DFT results

Nb solute at the Σ3 (112)[1$\bar{1}$0] STGB in fcc Cu (most stable site, one solute atom per 0.63 nm²) was studied in DFT (r2SCAN), where its shortest Nb-Cu distance from the solute equals 2.54 Å, its Bader charge of the Nb solute equals 1.17 e and its Voronoi volume of the Nb solute equals 13.7 Å³. Within rev-vdW-DF2, an ordered monolayer of the thiol C12H26S (R-SH → RS* + H*, R = dodecyl, H* on a surface anion) on bare (110) surface of RuO$_{2}$ (5.1 molecules per nm², 2 per cell) (remark: this kind of calculation missed its lab check; r2SCAN+rVV10's magnetism here may be an artefact; such changes were mostly too negative; a packing that reacted further is lower, so the layer may not last; without spin, though the layer may be magnetic) is found to have a change in work function on coating of -2.15 eV.